Computed values

We ran rVV10 on ZrVS₄ (Cm, no. 8) and found that its total magnetic moment per atom is 0.19 μB per atom.
When HfV2S4Se2 (P-3m1) is calculated with r²SCAN+D3(BJ), the total magnetic moment per atom is 0.23 μB per atom.